At the optB88-vdW//rev-vdW-DF2 level, the reaction WO2Cl2(g) + 3/11 chd(g) → W(s) + 3/11 CO2(g) + 15/11 CO(g) + 2 HCl(g) + 1/11 H2O(g) (chd: 1,3-cyclohexadiene) (remark: this method missed its lab check, putting depositions too far uphill) shows a reaction energy (electronic) of 3.48 eV, a thermodynamic driving force as ΔG of reaction at 200 °C, each gas at 1 bar of 1.61 eV, a thermodynamic driving force as ΔG of reaction at 300 °C, each gas at 1 bar of 1.27 eV and a thermodynamic driving force as ΔG of reaction at 400 °C, each gas at 1 bar of 0.93 eV.